D03 Fe$_{3}$Ge, biaxially strained by +3% in the (110) plane by r2SCAN (remark: without LO-TO splitting) => top zone-centre optical mode 301 cm⁻¹
TaNb$_{2}$W$_{3}$C$_{3}$ in P3m1 by PBEsol => bulk modulus B 287 GPa
MgSc$_{2}$HfN$_{4}$ in P2/m, +3% uniaxial deformation along [100] by PET-OMAD-S (machine-learned potential) => lowest q = 0 optical phonon frequency ν$_{opt}$ (minus sign if imaginary) 114.7 cm⁻¹
CuAlCl$_{4}$ in I$\bar{4}$ by PBEsol (remark: without LO-TO splitting) => top zone-centre optical mode 468 cm⁻¹
Ba$_{2}$SrCaS$_{4}$ in P2/m by HSE06 (remark: doubtful: it includes the strain energy of another functional's geometry) => E$_{form}$ -2.26 eV atom⁻¹
Ac$_{4}$N$_{2}$O$_{3}$ in C2/m by r2SCAN => cell volume per atom 21.7 Å³ per atom
Ca$_{4}$Cl$_{5}$F$_{3}$ in Pm by PET-MAD-S 1.6 (machine-learned potential) => bulk modulus B 32 GPa
AuAsO$_{4}$ in I$\bar{4}$ by HSE06 => calculated electronic band gap 3.74 eV
Ag$_{5}$In in P4/mmm by r2SCAN => calculated electronic band gap 0.00 eV
cubic CsK$_{2}$Sb by AM05 => calculated electronic band gap 0.95 eV; vs expt.: band gap = 1.0 eV (cubic, AlCu2Mn type, p-type)
PdAlO$_{2}$ in P6$_{3}$/mmc by PBEsol => lowest q = 0 optical phonon frequency ν$_{opt}$ (minus sign if imaginary) 83.88 cm⁻¹, ρ$_{ab}$ (phonon-limited, 300 K) 2.351 μΩ cm, phonon resistivity ρ$_{ph}$ parallel to c at T = 300 K 51.52 μΩ cm, electron-phonon coupling constant λ 0.058, conduction-electron mean free path at 300 K 67.63 nm
Co$_{6}$In$_{2}$CN in Fm$\bar{3}$m by PET-OMat-S (machine-learned potential) => aggregate shear-wave velocity V$_{S}$ 3.070 km s⁻¹, Debye temperature from elastic constants 455.1 K